First-principles data

4H-SiC, Fe-for-Si substitution, 4H, q = +2, S = 1, Si(h) site, approx. C_3v by r²SCAN on HSE06 geometries (remark: may be spin-contaminated) => combined contribution of all carbon atoms to the net spin magnetisation -0.49 electrons, combined contribution of all iron atoms to the net spin magnetisation 2.31 electrons, combined contribution of all silicon atoms to the net spin magnetisation 0.18 electrons